Calculated properties

orthorhombic Co$_4$Ni (Immm); PBEsol+DMFT; max. long-lived d moment (PM state) 0.811 μB; largest equal-time local magnetic moment of any d shell 1.620 μB; QP mass enhancement 2.201
tetragonal Sr$_2$MnPt$_3$Si$_4$ (P$\bar{4}$m2), Ga$_{Si}$ (site 3 of 3), 25% Ga doping; PBEsol+DMFT; max. long-lived d moment (PM state) 3.026 μB; largest equal-time local magnetic moment of any d shell 3.310 μB
monoclinic MgCuMn$_3$O$_8$ (C2/m), Bi$_{Mn}$ (site 1 of 2), 1 of 6 replaced; PBEsol+DMFT; max. long-lived d moment (PM state) 2.923 μB; largest equal-time local magnetic moment of any d shell 3.109 μB
Sr2CuCrO3S (P4/nmm); PBEsol+DMFT; max. long-lived d moment (PM state) 2.883 μB; largest equal-time local magnetic moment of any d shell 3.031 μB
HfRuCo2B (P2/m), Al substituting for B, 1 in 6; PBEsol+DMFT; max. long-lived d moment (PM state) 0.333 μB; largest equal-time local magnetic moment of any d shell 1.452 μB
cubic WMn$_2$Ga (Fm$\bar{3}$m), (1 1 0)-oriented surface, d$_{slab}$ = 4.1 Å; PBEsol+DMFT; max. long-lived d moment (PM state) 1.559 μB; largest equal-time local magnetic moment of any d shell 2.472 μB; QP mass enhancement 3.077
wolframite-type nickel molybdate (P2/c), Bi$_{Ni}$, 1 of 4 replaced; PBEsol+DMFT (remark: not the ground state); max. long-lived d moment (PM state) 1.854 μB; largest equal-time local magnetic moment of any d shell 1.901 μB
rhombohedral LiLa$_2$FeO$_6$ (R$\bar{3}$), Cd$_{Fe}$, 1 of 4 replaced; PBEsol+DMFT (remark: not the ground state); max. long-lived d moment (PM state) 2.852 μB; largest equal-time local magnetic moment of any d shell 3.119 μB
L12 TiCo3 (Pm-3m), Re substituting for Ti, 1 in 8; PBEsol+DMFT; max. long-lived d moment (PM state) 0.332 μB; largest equal-time local magnetic moment of any d shell 1.613 μB
rhombohedral Rb$_2$FeSe$_2$O$_6$ (R$\bar{3}$m); PBEsol+DMFT; max. long-lived d moment (PM state) 3.871 μB; largest equal-time local magnetic moment of any d shell 3.889 μB
Fe5Pt3Ni2 (P4/mmm); PBEsol+DMFT; max. long-lived d moment (PM state) 2.439 μB; largest equal-time local magnetic moment of any d shell 2.719 μB
tetragonal ScFe$_4$Ga$_4$Al$_4$ (I4/mmm); PBEsol+DMFT; max. long-lived d moment (PM state) 0.926 μB; largest equal-time local magnetic moment of any d shell 1.883 μB